Simulation summary

At the r2SCAN on r2SCAN+rVV10 geometries level, reacted GeCl4 (split into Cl3Ge (on Hf and O) and Cl (on Hf)) on clean (-111) face of HfO$_2$ in the monoclinic phase (adsorbate coverage of 0.76 per nm²) (remark: other products may be lower) shows an adsorbate-induced vacuum level shift relative to the adsorbate-free surface of -0.02 eV.

According to r2SCAN on r2SCAN+rVV10 geometries, intact adsorbed AsH3 on bare Ge(100) slab with p(2×2) dimer buckling (adsorbate coverage of 0.78 per nm²) (remark: at best metastable, as a reacted form is lower) has an adsorbate-induced vacuum level shift relative to the adsorbate-free surface of -0.60 eV.

According to r2SCAN on r2SCAN+rVV10 geometries, the adsorbed product of the step O-H* + SiH3(NiPr2) → O-SiH3* + HNiPr2 on hydroxylated monoclinic ZrO2(-111), with 2.3 terminal OH, 2.3 bridging OH and 2.3 H2O per nm² (coverage 0.75 per nm²) (remark: the product may have lower forms) has an adsorbate-induced vacuum level shift relative to the adsorbate-free surface of 0.02 eV.

At the r2SCAN on r2SCAN+rVV10 geometries level, the adsorbed product of the step O-Mg(EtCp)* + O3 → O-Mg(EtCpO3)* (earlier: Mg(EtCp)2 binds at O-H and loses EtCp as EtCpH) on low-cristobalite SiO$_2$ (101) facet terminated by single silanols at 4.9/nm² (adsorbate coverage of 0.61 per nm²) (remark: the product may have lower forms) shows an adsorbate-induced vacuum level shift relative to the adsorbate-free surface of 0.66 eV.

According to r2SCAN on r2SCAN+rVV10 geometries, intact adsorbed hexafluoroacetylacetone (enol) on pristine GaN (10-10) facet (adsorbate coverage of 1.01 per nm²) (remark: at best metastable, as a reacted form is lower) has an adsorbate-induced vacuum level shift relative to the adsorbate-free surface of 0.58 eV.

According to r2SCAN on r2SCAN+rVV10 geometries, intact adsorbed AlH3(NMe3) on α-Al$_2$O$_3$ (0001) (hydroxylated, bridging OH: 15.3 nm⁻²) (adsorbate coverage of 0.73 per nm²) has an adsorbate-induced vacuum level shift relative to the adsorbate-free surface of -0.32 eV.

At the r2SCAN on r2SCAN+rVV10 geometries level, reacted MoO2Cl2 (split into ClMoO2 (on O and Y) and Cl (on Y)) on fluorinated bixbyite Y2O3(111), with 3.1 bridging F per nm² (coverage 0.52 per nm²) (remark: other products may be lower) shows an adsorbate-induced vacuum level shift relative to the adsorbate-free surface of 0.42 eV.

According to r2SCAN on r2SCAN+rVV10 geometries, reacted XeF2 (split into Xe (with no bond to the surface) and 2 × F (on Ti)) on bare anatase TiO2(101) (coverage 0.86 per nm²) (remark: other products may be lower) has an adsorbate-induced vacuum level shift relative to the adsorbate-free surface of 0.73 eV.

At the r2SCAN on r2SCAN+rVV10 geometries level, intact adsorbed RuO4 on fluorinated wurtzite ZnO(10-10) (F coverage 11.9 nm⁻²) (adsorbate coverage of 0.75 per nm²) (remark: the surface is metastable, as it has a lower form) shows an adsorbate-induced vacuum level shift relative to the adsorbate-free surface of -0.30 eV.